YSc2In3N6 (space group P4mm), neutral V(Sc) (site 1 of 2), 48 atoms per supercell | r2SCAN+D3(BJ)-ATM (remark: doubtful: the moment doesn't fit the electron count, so bands are partly filled on this k-mesh) | net spin moment of the cell 2.555 μB | largest spin moment on one atom 0.519 μB
A-type Y2O3 (space group P-3m1), As substituting for O (4-fold site), 5.56% As | PBEsol | net spin moment of the cell 1 μB | largest spin moment on one atom 0.371 μB
antiferrodistortive SrTiO3, Sb(Ti), 1-in-8 replacement | HSE06 (remark: doubtful) | net spin moment of the cell 0.000 μB | largest spin moment on one atom 0.000 μB
Hf2ZrFe4Ge4 (space group C2/m), neutral Hf(Ge) (6-fold site), 33 atoms per supercell | r2SCAN+rVV10 | net spin moment of the cell 22.97 μB | largest spin moment on one atom 2.608 μB
MnGa4 (space group Im-3m), Pt(Mn), 1-in-8 replacement | r2SCAN+rVV10 (remark: doubtful) | net spin moment of the cell 1.621 μB
Sr3Zr2RuO9 (space group P4/mmm), Y(Sr) (site 1 of 2), 1-in-6 replacement | r2SCAN+D3(BJ)-ATM (remark: doubtful) | net spin moment of the cell 3.08 μB
Li2O (space group Fm-3m), Sc(Li), 1-in-32 replacement | WC (remark: doubtful: the moment doesn't fit the electron count, so bands are partly filled on this k-mesh) | net spin moment of the cell 1.707 μB | largest spin moment on one atom 0.453 μB
Ba3Sb2P (space group P-62m), Sn(Sb), 25% Sn doping | HSE06 | net spin moment of the cell 1 μB | largest spin moment on one atom 0.237 μB
K2MgCl2I2 (space group I4/mmm), Te(Cl), 1-in-10 replacement | optB86b-vdW | net spin moment of the cell 0.999 μB | largest spin moment on one atom 0.367 μB
Ni3In (space group P63/mmc), Sb substituting for In, 1 in 6 | r²SCAN (remark: doubtful) | net spin moment of the cell 2.981 μB
Zn2SiO4-V (space group Imma), As substituting for O (site 1 of 4), 1 in 16 | r2SCAN+rVV10 | net spin moment of the cell 1 μB | largest spin moment on one atom 0.294 μB
Li3CuCl4 (space group R3m), neutral V(Li) (site 3 of 3), 32 atoms per supercell | PBEsol | net spin moment of the cell 0.994 μB | largest spin moment on one atom 0.194 μB
CoB2SnO6 (space group R-3), Bi substituting for Sn, 1 in 4 | r²SCAN | net spin moment of the cell 13 μB | largest spin moment on one atom 2.776 μB
half-Heusler TiPtGe (space group F-43m), V substituting for Ge, 25% V | WC (remark: doubtful: the moment doesn't fit the electron count, so bands are partly filled on this k-mesh) | net spin moment of the cell 1.581 μB | largest spin moment on one atom 1.601 μB
CuSiO3 (space group Pmma), Sc(Cu), 8.33% Sc doping | r2SCAN+D3(BJ) (remark: not the ground state) | net spin moment of the cell 10 μB | largest spin moment on one atom 0.706 μB
MnZnCr4S8 (space group I-4m2), Sn(Cr), 1-in-8 replacement | PBEsol+U (remark: doubtful: the moment doesn't fit the electron count, so bands are partly filled on this k-mesh) | net spin moment of the cell 11.11 μB | largest spin moment on one atom 4.464 μB